DFT-r2SCAN run on La2TeSO2 [C2/m], 4 + 4 superlattice finished: mean distance from S to its nearest neighbour = 2.282 Å, mean distance from Te to its nearest neighbour = 2.589 Å
DFT-HSE06 run on ordered BaLaCuSe1.5S1.5 [No. 6], 1 + 1 superlattice finished: mean distance from S to its nearest neighbour = 2.554 Å, mean distance from Se to its nearest neighbour = 2.665 Å